DFT results

InPt$_{5}$Sc$_{6}$ (space group Cmmm) | r²SCAN | formation energy: -1.16 eV/atom
K2MnAuBr6 (space group I4/m) | r²SCAN+U+rVV10 | formation energy: -1.19 eV/atom
Zn$_{2}$TlRbBr$_{6}$ (space group C2/c) | r²SCAN+rVV10 | formation energy: -1.17 eV/atom
CuCeBaTeSe$_{2}$ (space group Cmcm) | r²SCAN+rVV10 | formation energy: -1.69 eV/atom
SrIn4Sn4 (space group P42/nmc) | r²SCAN | formation energy: -0.10 eV/atom
K2PbPuSe4 (space group P2/m) | r²SCAN+rVV10 | formation energy: -1.38 eV/atom
Bi2 Pd1 Rh1 Sr1 (space group P2₁/m) | r²SCAN+rVV10 | formation energy: -0.55 eV/atom
Cu2CoFe3(PO4)6 (space group P1) | r²SCAN+U | formation energy: -1.92 eV/atom
Sr$_{6}$SbSe$_{4}$ (space group Cmcm) | r²SCAN+rVV10 | formation energy: -1.99 eV/atom
Al$_{11}$S$_{16}$ (space group P-4m2) | r²SCAN | formation energy: -1.20 eV/atom
AuSc$_{2}$Si$_{2}$ (space group P4/mbm) | r²SCAN | formation energy: -0.82 eV/atom
FeY$_{6}$Si$_{2}$S$_{14}$ (space group P3) | r²SCAN | formation energy: -1.83 eV/atom
Ti5Sn3Si (space group P63/mcm) | r²SCAN | formation energy: -0.54 eV/atom
PuMgO$_{4}$ (space group P2$_{1}$/c) | r²SCAN+U | formation energy: -2.74 eV/atom
C$_{11}$H$_{12}$Cl$_{2}$ (space group P-1) | r²SCAN+rVV10 | formation energy: -0.07 eV/atom
FeCo (space group P-3m1) | r²SCAN | formation energy: -0.17 eV/atom
bismuth pyrotitanate (space group Ima2) | r²SCAN | formation energy: -2.42 eV/atom
Ti$_{3}$CSb (space group Cmcm) | r²SCAN | formation energy: -0.78 eV/atom
Ti$_{8}$SrS$_{16}$ (space group P-3m1) | r²SCAN+rVV10 | formation energy: -1.63 eV/atom
Li$_{4}$YbB$_{2}$O$_{6}$ (space group Pnnm) | r²SCAN | formation energy: -2.59 eV/atom
YCu2Si (space group Cmcm) | r²SCAN | formation energy: -0.46 eV/atom
PbHSe (space group P2$_{1}$/c) | r²SCAN+rVV10 | formation energy: -0.36 eV/atom
BiGaAu$_{4}$ (space group C2/m) | r²SCAN | formation energy: -0.01 eV/atom
Sc2Mg3 (space group P4/mmm) | r²SCAN | formation energy: -0.04 eV/atom